r²SCAN+rVV10 run on bare a-InGaZnO₄ surface, Si atom (in C2H8NSi; bonded to 2 H and N, and to O of the surface) of reacted SiH3(NMe2) (split into C2H8NSi (on O and Zn) and H (on Ga)), θ = 0.86 nm⁻² (remark: one small patch, and a learned potential made the glass; other products may be lower) finished: smallest bond length d(Si–H) = 1.48 Å, max. Si-H bond distance = 1.49 Å, d_Si-N = 1.82 Å, bond length between adsorbate Si and surface O = 1.60 Å, z − z(top heavy atom of the adsorbate-free surface) = 1.2 Å
r²SCAN+rVV10 run on amorphous Al₂O₃ surface with F at an areal density of 7.2 atoms/nm², Si atom (bonded to 3 H and N) of intact adsorbed SiH3(NiPr2), θ = 0.90 nm⁻² (remark: one small patch, and a learned potential made the glass; the surface is metastable, as it has a lower form; a bond of the surface opens) finished: smallest bond length d(Si–H) = 1.47 Å, max. Si-H bond distance = 1.48 Å, d_Si-N = 1.81 Å, z − z(top heavy atom of the adsorbate-free surface) = 0.7 Å
r²SCAN+rVV10 run on bare NiSi(010), in the setting Pnma, whose b is the shortest axis, Si atom (bonded to 3 H, and to 2 Ni of the surface; one of 2 alike) of intact adsorbed Si2H6, coverage 0.89 per nm² (remark: the thin slab distorts; the surface is metastable, as it has a lower form; at best metastable, as a reacted form is lower) finished: smallest bond length d(Si–H) = 1.49 Å, max. Si-H bond distance = 1.63 Å, shortest Si–Ni bond length to the surface = 2.30 Å, distance from Si to the farthest surface Ni atom bonded to it = 2.34 Å, z − z(top heavy atom of the adsorbate-free surface) = 2.1 Å